Computed values

At the DFT (PBEsol) level, the [001]-oriented step edge on the (110) face of cubic ruthenium aluminide in Pm-3m, No. 221 (unreconstructed, one layer high, from the vicinal (210) surface with terraces 6.3 Å wide, lowest-energy edge termination in PBEsol at midway chemical potentials, whose least coordinated atom is Al with 8 neighbours, with 0.5 more Al atoms per period than the crystal and its terraces would have, for the Al atom with 8 neighbours within 3.09 Å) shows an outward relaxation perpendicular to the vicinal surface relative to the bulk-terminated position of -0.15 angstrom and a mean bond-length relaxation (d − d_bulk)/d_bulk of -2.4 %. According to DFT (PBEsol), the step along [1-10] on the (110) surface of NiAl in Pm-3m (unreconstructed, one layer high, from the vicinal (4 4 -1) surface with terraces 11.4 Å wide, lowest-energy edge termination in PBEsol at midway chemical potentials, whose least coordinated atom is Al with 7 neighbours, with 0.5 more Al atoms per period than the crystal and its terraces would have, for the Al atom with 13 neighbours within 2.98 Å) has an outward relaxation perpendicular to the vicinal surface relative to the bulk-terminated position of 0.08 angstrom and a mean bond-length relaxation (d − d_bulk)/d_bulk of 0.1 %.